intermediate of the gas-phase silylation Ir(acac)(CO)2 + Si2H6 → Ir(SiH3)(CO)2 + SiH3OC(CH3)(CHC(CH3)(O)), singlet, whose only reacting bonds are the old Ir-O and the new Ir-Si; acac: acetylacetonate | ωB97X-D3(BJ) | S_rel (298 K, 1 bar, separated reactants as zero): -153.0 J/(mol K) | iridium–silicon interatomic distance for the additional bond joining the reactants: 2.36 Å | Mayer bond index of the additional Ir–Si bond joining the two reactants: 0.88 | Hirshfeld charge of the first reactant fragment: 0.17 e
an intermediate of the gas-phase protolysis Si(CH3)3(N(CH3)2) + HI → SiI(CH3)3 + HN(CH3)2, singlet, whose only reacting bonds are the old Si-N and the new H-N | ωB97X-D3(BJ) | S_rel (298 K, 1 bar, separated reactants as zero): -148.5 J/(mol K) | Hirshfeld charge of the first reactant fragment: 0.49 e
the product complex of the gas-phase abstraction MoO2Cl2 + H → MoO2Cl + HCl, doublet | ωB97X-D3(BJ) | S_rel (298 K, 1 bar, separated reactants as zero): -77.9 J/(mol K) | Hirshfeld charge of the first reactant fragment: -0.16 e | spin density summed over the first reactant's atoms: 0.98
pre-reaction complex for the gas-phase reaction MoOF₄ + Si(OCH₃)(OSiH₃)₃ → MoO(OSi(OSiH₃)₃)F₃ + CH₃F, singlet; second reactant: a molecular model of a methoxy group; surface modeled: silica | ωB97X-D3(BJ) | S_rel (298 K, 1 bar, separated reactants as zero): -200.9 J/(mol K) | Hirshfeld charge of the first reactant fragment: -0.04 e
reactant-side complex (gas-phase ligand exchange, IrF₆ + SiH₂Cl₂ → IrClF₅ + SiH₂ClF), total spin 3/2 | ωB97X-D3(BJ) | S_rel (298 K, 1 bar, separated reactants as zero): -120.1 J/(mol K) | Hirshfeld charge of the first reactant fragment: -0.34 e | spin density summed over the first reactant's atoms: 2.00
reactant complex of the gas-phase reaction CoCp(CO) + Si(OH)2(OSiH3)2 → CoH(OSi(OH)(OSiH3)2)Cp(CO), triplet; second reactant: a molecular model of a geminal silanol; surface modeled: silica | ωB97X-D3(BJ) | S_rel (298 K, 1 bar, separated reactants as zero): -192.2 J/(mol K) | Hirshfeld charge of the first reactant fragment: -0.09 e | spin density summed over the first reactant's atoms: 1.95
intermediate in the insertion reaction SiHCl₃ + SiH₂ → SiH₃SiCl₃ in the gas phase, 2S+1 = 1, both reactant-side and product-side bonds present | ωB97X-D3(BJ) | S_rel (298 K, 1 bar, separated reactants as zero): -166.6 J/(mol K) | r(Si-H) for the shorter additional inter-reactant bond: 1.90 Å | Si–H Mayer bond order (shorter extra bond linking the reactants): 0.26 | d(Si–H) of the longer extra bond linking the two reactants: 1.91 Å | bond order (Mayer) of the longer extra silicon–hydrogen bond joining the two reactants: 0.26 | Hirshfeld charge of the first reactant fragment: -0.10 e
reactant-side complex (gas-phase insertion, WCl₅ + SiH₂ → W(SiH₂Cl)Cl₄), multiplicity = 2 | ωB97X-D3(BJ) | S_rel (298 K, 1 bar, separated reactants as zero): -148.3 J/(mol K) | tungsten–hydrogen interatomic distance for the additional bond joining the reactants: 1.86 Å | Mayer bond index of the additional W–H bond joining the two reactants: 0.44 | Hirshfeld charge of the first reactant fragment: 0.01 e | spin density summed over the first reactant's atoms: 1.01
the product complex of the gas-phase ligand exchange GeH4 + AlCl3 → GeH3Cl + AlHCl2, singlet | ωB97X-D3(BJ) | S_rel (298 K, 1 bar, separated reactants as zero): -123.0 J/(mol K) | Hirshfeld charge of the first reactant fragment: 0.13 e
product complex of the gas-phase ligand exchange Cu(Me-amd) + SiH2Cl2 → CuCl + SiH2ClN(C(CH3)(NCH3))(CH3), singlet; Me-amd: N,N'-dimethylacetamidinate | ωB97X-D3(BJ) | S_rel (298 K, 1 bar, separated reactants as zero): -177.9 J/(mol K) | Hirshfeld charge of the first reactant fragment: 0.37 e
the reactant complex of the gas-phase reaction MoOF4 + Si(OH)(OSiH3)3 → MoO(OH)F3 + SiF(OSiH3)3, singlet; second reactant: a molecular model of a lone silanol; surface modeled: silica | ωB97X-D3(BJ) | S_rel (298 K, 1 bar, separated reactants as zero): -181.5 J/(mol K) | Hirshfeld charge of the first reactant fragment: -0.07 e
reactant-side complex (gas-phase ligand exchange, WCl₅ + SiH(CH₃)₃ → WHCl₄ + SiCl(CH₃)₃), multiplicity = 2 | ωB97X-D3(BJ) | S_rel (298 K, 1 bar, separated reactants as zero): -152.0 J/(mol K) | Hirshfeld charge of the first reactant fragment: -0.17 e | spin density summed over the first reactant's atoms: 1.00